Simulation summary

Compound & Space group & Case & Method & Net magnetic moment [μB per atom] \\
\hline
Mg2VO3 & Immm & ε_[010] = -1%, uniaxial & HSE & 0.0 \\